Computed values

Compound & Space group & Functional & Result \\
\hline
Zr5Pb3 & P63/mcm, #193 & the Boltzmann equation for a metal (on r²SCAN's electron-phonon coupling, with PBEsol's spin-orbit correction) & electron mean free path λ at 300 K (r2SCAN, with any SOC correction) 3.9 nm; phonon contribution to the electrical resistivity at 300 K 82.36 micro-ohm cm; line resistivity at 8 nm linewidth and 300 K (square cross-section, r2SCAN with any spin-orbit coupling correction) 56.0 micro-ohm cm; Drude relaxation time at 300 K (r2SCAN, with any spin-orbit correction) 10.4 fs; ratio of worst-direction to best-direction resistivity in r2SCAN, after any SOC correction 2.91; phonon-limited resistivity at 300 K along the most conductive direction (r2SCAN, with any spin-orbit correction) 46.35 micro-ohm cm \\
B2 MgAg & - & phonons alone in r²SCAN, at 300 K & electron mean free path λ at 300 K (r2SCAN, with any SOC correction) 26.0 nm; intrinsic (phonon-limited) resistivity ρe-ph at T = 300 K (r²SCAN plus SOC correction, if any) 3.73 micro-ohm cm \\